Computed values

[DFT (r2SCAN)] L12 DyAl3: single-crystal elastic constant C11 = 180 GPa, single-crystal elastic constant C12 = 36.8 GPa, single-crystal elastic constant C44 = 73.3 GPa
[r2SCAN+rVV10] triclinic C32H28MnO10 in P-1, No. 2: single-crystal elastic constant C45 = -15.7 GPa, single-crystal elastic constant C46 = 8.4 GPa, single-crystal elastic constant C56 = -6.2 GPa
[DFT (r2SCAN)] rhombohedral CeMg2Ni9 in R-3m, No. 166: single-crystal elastic constant C11 = 239 GPa, single-crystal elastic constant C12 = 110 GPa, single-crystal elastic constant C13 = 89.8 GPa, single-crystal elastic constant C33 = 278 GPa, single-crystal elastic constant C44 = 66.6 GPa, single-crystal elastic constant C14 = 9.8 GPa
[DFT (r2SCAN)] orthorhombic Sr3Ru2Sn7 in Cmmm, No. 65: single-crystal elastic constant C11 = 82.7 GPa, single-crystal elastic constant C12 = 54.2 GPa, single-crystal elastic constant C13 = 40.3 GPa, single-crystal elastic constant C22 = 111 GPa, single-crystal elastic constant C23 = 40.1 GPa, single-crystal elastic constant C33 = 95.0 GPa
[DFT (r2SCAN)] monoclinic SrBeF4 in P21/c, No. 14: single-crystal elastic constant C11 = 83.8 GPa, single-crystal elastic constant C12 = 52.9 GPa, single-crystal elastic constant C13 = 22.6 GPa, single-crystal elastic constant C22 = 110 GPa, single-crystal elastic constant C23 = 51.8 GPa, single-crystal elastic constant C33 = 122 GPa
[r2SCAN+rVV10] monoclinic C2H10As2N2O4 in C2/c, No. 15: single-crystal elastic constant C11 = 33.7 GPa, single-crystal elastic constant C12 = 12.8 GPa, single-crystal elastic constant C13 = 12.7 GPa, single-crystal elastic constant C22 = 52.4 GPa, single-crystal elastic constant C23 = 11.6 GPa, single-crystal elastic constant C33 = 27.1 GPa
[DFT (r2SCAN)] BaAg(SO4)2 in C2/m: single-crystal elastic constant C46 = 5.1 GPa
[DFT (r2SCAN)] rhombohedral Sc4Ni2Zn in R-3m, No. 166: single-crystal elastic constant C11 = 117 GPa, single-crystal elastic constant C12 = 83.9 GPa, single-crystal elastic constant C13 = 62.0 GPa, single-crystal elastic constant C33 = 124 GPa, single-crystal elastic constant C44 = 47.2 GPa, single-crystal elastic constant C14 = 8.4 GPa